Computed values

formula  space group  system  theory  remark  result
second intermediate in the aqueous cleavage of the Ge-Ge bond of Ge(GeH3)(OH)2-GeH3 (a cluster model of germanium) by HF with HCl  -  3 further explicit waters, etchant at 1 mol/L, its parts already together, associative path; at this point: with the bond broken and a new group on the center  B3LYP-D4/C-PCM  -  r(Ge–Ge_leaving) 4.123 Å; Ge-F bond length (entering group) 1.782 Å; angle between the newly bound group and the leaving group at the reaction center 159 degrees
amorphous SiO2 with 4.1 OH per nm², carrying the product of O-H* + Ru(EtCp)(dmpd) → O-Ru(EtCp)* + Hdmpd  -  reaction Ru(EtCp)* + H2 → RuH* + EtCpH, 1.45 nm² cell, gas at 10 Pa  transition-state theory on optB88-vdW//r2SCAN+rVV10  not checked against measurements; one patch of a glass that a learned potential made; the precursor's own reaction is doubtful; the reference surface isn't in its lowest form; the reference surface relaxed to a lower form; the saddle may be that of another motion; the slab has a lower form; with estimated vibrations  activation energy for reaction out of the adsorbed state from the Arrhenius equation at 250 °C 1.36 eV; log10 of the first-order rate constant for reaction of the adsorbed species, in s⁻¹, at 250 °C -0.4; common logarithm of the rate coefficient for the reverse process (per second) at 250 °C 4.1; log10(forward TOF / s⁻¹) at 250 °C, without the back reaction -8.0
Rh  Fm-3m, no. 225  bound vacancy–fluorine pair, F coordinated by 9 Rh, vacancy formation energy included, F referenced to gas-phase F2  r2SCAN+rVV10 on rescaled r2SCAN geometries  not checked against measurements  E_sol (no ZPE) 0.98 eV; solution energy with zero-point vibrational energy (ZPVE) evaluated at the r2SCAN level 0.97 eV
the reaction Ru(EtCp)(dmpd)* + H* → Ru(dmpd)* + EtCpH* on Ru(0001)  -  EtCpH: 1-ethylcyclopentadiene, dmpd: 2,4-dimethylpentadienyl  optB88-vdW//rev-vdW-DF2  this method puts whole depositions too far uphill; an adsorbed state has a lower form, perhaps behind a barrier  ΔE_rxn (species adsorbed separately) -1.64 eV
gaseous CH3CH2CH3  -  at 10 Pa with 100 Pa N2 as the bath gas  unimolecular rate theory on ωB97M-V//PBE0-D3(BJ)  this method missed its lab check on main-group rates  log10 of the upper limit to the total single-step unimolecular decomposition rate in s⁻¹ at 100 °C -32.6; log10 of the upper limit to the total single-step unimolecular decomposition rate in s⁻¹ at 200 °C -21.6; log10 of the upper limit to the total single-step unimolecular decomposition rate in s⁻¹ at 300 °C -14.4; log10 of the upper limit to the total single-step unimolecular decomposition rate in s⁻¹ at 400 °C -9.5; temperature for an upper-limit total one-step unimolecular decomposition rate of 0.01 s⁻¹ 665 °C
intermediate in the aqueous cleavage of the Si-O bond of Si(OH)3-OB(OH)2 (a cluster model of borosilicate glass) by F⁻  -  3 further explicit waters, etchant at 1 mol/L, associative path; at this point: adduct  ωB97M-V/SMD//B3LYP-D4  -  Wiberg bond index (WBI) for the Si-O bond to the departing group 0.54; IAO-derived charge of the silicon center 1.92 e; IAO atomic charge on the departing O atom -0.90 e; Si–F Wiberg index for the newly created bond 0.47
amorphous In-Ga-Zn oxide (In:Ga:Zn = 1:1:2)  -  10 non-hydroxyl O atoms (those within 4 Å of the defect) at interstitial H (charge -1; as a hydroxyl; nearest metals Zn at 2.3 Å, Zn at 2.3 Å, Ga at 2.5 Å, Ga at 2.8 Å and In at 3.0 Å)  r2SCAN meta-GGA  not checked against measurements; a learned potential made the glass; metals trap two of the electrons, and in HSE06 such forms are almost never as stable as charge +1; without the cell's charged background, about 0.2 eV higher per unit of positive charge  average initial-state O 1s BE shift vs. the same atoms in the defect-free cell -0.17 eV
Hf2CoP  P2_1/m, no. 11  r2SCAN-relaxed structure, b < a < c  r2SCAN meta-GGA  -  v_F (Fermi-surface average) 3.79 ×10⁵ m/s